First-principles data

When rock-salt ScS (space group Fm-3m) is calculated with DFT (PBEsol), the bulk modulus is 111 GPa.
We ran r2SCAN meta-GGA on Na2AgPO4 (space group I-42m, No. 121) and found that its wavenumber of the lowest-lying optical phonon at the Brillouin zone centre (negative if imaginary) is 62.86 cm⁻¹, its relative permittivity ε_r (electronic contribution, averaged over directions) is 2.750, its static refractive index n(0) averaged over directions is 1.658 and its n_e − n_o is -0.114.
We ran PBEsol+DMFT on TiVAl2 (space group P4/mmm, No. 123) and found that its largest persistent d-electron local moment in the paramagnet is 0.296 μB, its largest instantaneous d-shell magnetic moment is 1.882 μB and its mass enhancement factor is 1.326.
We ran r2SCAN meta-GGA on Pb3Sn2S5 (space group R-3m, No. 166) and found that its enthalpy of formation is -0.58 eV atom⁻¹.
When YAgSe2 (space group C2/m) (+0.5% biaxial strain in the (010) plane) is calculated with SevenNet-l3i5 (machine-learned potential), the atomic volume is 26.5 A^3/atom.
We ran SG4 on YCuSnS3 (space group P2_1/m, No. 11) and found that its enthalpy of formation is -1.07 eV atom⁻¹.
We ran r²SCAN+D3(BJ) on Cs3ReO4 (space group I-42m, No. 121) and found that its wavenumber of the lowest-lying optical phonon at the Brillouin zone centre (negative if imaginary) is 52.13 cm⁻¹, its relative permittivity ε_r (electronic contribution, averaged over directions) is 3.298, its static refractive index n(0) averaged over directions is 1.816 and its n_e − n_o is -0.039.
We ran HSE06 hybrid DFT on Ta4ZrVN6 (space group P-6, No. 174) and found that its atomic volume is 11.1 A^3/atom.